{"compound": "HfVSnS6", "space_group": "#146", "method": "HSE06+D3(BJ)", "energy of formation [eV/atom]": -1.0}
{"compound": "YLuAl2O6", "space_group": "R-3", "method": "mBEEF", "energy of formation [eV/atom]": -3.5}